compound	space group	case	method	remark	result
La2PtSi6	Amm2	-0.8% biaxial strain in the (001) plane	DFT-PBEsol	-	electronic DOS in a window of about ±0.2 eV centered on the Fermi energy 0.356 states/eV per atom; E_strained − E_unstrained 1.420 meV/atom; average of the two in-plane principal stresses (tension taken as positive) -1.432 GPa
MgCu2-type ZrZn2	-	-	DFT (LDA)	-	electronic DOS in a window of about ±0.2 eV centered on the Fermi energy 1.169 states/eV per atom
orthorhombic Ge2SiC	Pmm2, no. 25	[010] axis strained uniaxially by +2%	WC	-	electronic DOS in a window of about ±0.2 eV centered on the Fermi energy 0.218 states/eV per atom; Fermi velocity averaged over the Fermi surface 9.271 10⁵ m/s; E_strained − E_unstrained 2.649 meV/atom; uniaxial stress (+ tensile, − compressive) 2.782 GPa
monoclinic LaAsP2	C2/m, no. 12	+1.5% equibiaxial strain in (010)	DFT-PBEsol	-	electronic DOS in a window of about ±0.2 eV centered on the Fermi energy 0.407 states/eV per atom; E_strained − E_unstrained 4.124 meV/atom; average of the two in-plane principal stresses (tension taken as positive) 2.183 GPa
CeAgCuGe2	I-4m2	-1% biaxial strain in the (001) plane	DFT-PBEsol	doubtful	electronic DOS in a window of about ±0.2 eV centered on the Fermi energy 1.351 states/eV per atom; spin polarization near the Fermi level 76.81 %
tetragonal Ta3W2Pt5	P4/mmm, no. 123	-0.75% equibiaxial strain in (001)	TPSS	-	electronic DOS in a window of about ±0.2 eV centered on the Fermi energy 0.691 states/eV per atom
rock-salt GaAs	Fm-3m, no. 225	-	DFT (LDA)	-	electronic DOS in a window of about ±0.2 eV centered on the Fermi energy 0.582 states/eV per atom; Fermi velocity averaged over the Fermi surface 9.329 10⁵ m/s
rock-salt TiN	-	-	DFT-PBE	-	electronic DOS in a window of about ±0.2 eV centered on the Fermi energy 0.427 states/eV per atom; Fermi velocity averaged over the Fermi surface 6.995 10⁵ m/s
Fe4STe3	Pmm2	-	DFT-PBEsol	-	electronic DOS in a window of about ±0.2 eV centered on the Fermi energy 0.729 states/eV per atom; spin polarization near the Fermi level -17.16 %; maximum spin magnetic moment on a single atom 1.993 μ_B
tetragonal FePt2Au	P4/mmm, no. 123	-	DFT-PBEsol	not the ground state	electronic DOS in a window of about ±0.2 eV centered on the Fermi energy 0.973 states/eV per atom; Fermi velocity averaged over the Fermi surface 3.019 10⁵ m/s; spin polarization near the Fermi level -65.00 %; G_VRH 77.39 GPa; modulus of elasticity (Hill average) 208.6 GPa; elastic constant C11 292.2 GPa
tetragonal Ga4Sn3Pb	I-42m, no. 121	at p = 1.5 GPa	revPBE+D3(BJ)	-	electronic DOS in a window of about ±0.2 eV centered on the Fermi energy 0.477 states/eV per atom
hexagonal TaReSe4	P-6m2, no. 187	-	PBE+D3(BJ)	-	electronic DOS in a window of about ±0.2 eV centered on the Fermi energy 0.700 states/eV per atom; spin polarization near the Fermi level 9.58 %; maximum spin magnetic moment on a single atom 0.379 μ_B